Calculated properties

At the r²SCAN level, interstitial Mn in InAl7N8 (Cm) (an ordered alloy) (remark: this charge state isn't settled) shows a distance from the Mn atom to its nearest neighbour, N (charge +3) of 1.90 Å.
According to HSE, Mn on In's site in wurtzite InN (P63mc) has a distance from the Mn atom to its nearest neighbour, N (charge +2) of 1.82 Å, a displacement of the Mn atom from the lattice site (charge +2) of 0.01 Å, a distance from the Mn atom to its nearest neighbour, N (charge +1) of 1.90 Å, a displacement of the Mn atom from the lattice site (charge +1) of 0.01 Å, a distance from the Mn atom to its nearest neighbour, N (charge 0) of 1.97 Å and a displacement of the Mn atom from the lattice site (charge 0) of 0.03 Å.